Simulation summary

Q: What does B3LYP-D4/C-PCM give for the intermediate in the aqueous oxidation of the Si-Ge bond of Si(GeH3)(OH)2-GeH3 (a cluster model of SiGe) by peracetic acid (3 further explicit waters, etchant at 1 mol/L, multistep oxidation; at this point: adduct)?
A: The Si-Ge bond distance (bond to the leaving group) is 2.413 Å.